Simulation summary

* yttrium chromium nitride Y<sub>3</sub>CrN<sub>5</sub> in #62, spin-unpolarized: r2SCAN formation energy from the elements -1.40 eV per atom
* ZnGa2SiS6 in Pna21: r2SCAN+rVV10 formation energy from the elements -0.83 eV per atom